Computed values

formula  case  method  remark  result
(2×2)-O_hcp/Ru(0001) at θ_O = 0.25  surface Ru atom (bonded to 9 Ru, and to Cl of the adsorbate; 1.2 Å below the adsorbate-free surface's top heavy atom) beside intact adsorbed GeCl4, coverage 0.99 per nm²  PBEsol ΔSCF on r²SCAN+rVV10 geometries  its lab check passed, but had no case like this; at best metastable, as a reacted form is lower  Ru 3d5/2 core-level binding energy (CLBE, Fermi-level reference, aligned to one measured peak) 279.66 eV; Ru 3d5/2 BE shift from the substrate signal -0.33 eV
clean C54-TiSi2(001)  Ru atom (bonded to 4 C, and to 2 Si and 2 Ti of the surface) of intact adsorbed RuCp2, coverage 0.64 per nm²  PBEsol ΔSCF on r²SCAN+rVV10 geometries  its lab check passed, but had no case like this; the thin slab distorts; the surface is metastable, as it has a lower form; partly dissociated, with a bond stretched by over 18%; its calibration, in a metal, may not carry over; a bond of the surface opens; less sure for a transition metal in a compound  Ru 3d5/2 core-level binding energy (CLBE, Fermi-level reference, aligned to one measured peak) 279.20 eV
bare W(110) surface  Ru atom (bonded to 5 C, and to 2 W of the surface) of intact adsorbed tricarbonyl(1,3-cyclohexadiene)ruthenium, coverage 0.88 per nm²  r²SCAN ΔSCF on r²SCAN+rVV10 geometries  its lab check passed, but had no case like this; partly dissociated, with a bond stretched by over 18%; its calibration, in a metal, may not carry over; less sure for a transition metal in a compound  Ru 3d5/2 core-level binding energy (CLBE, Fermi-level reference, aligned to one measured peak) 280.20 eV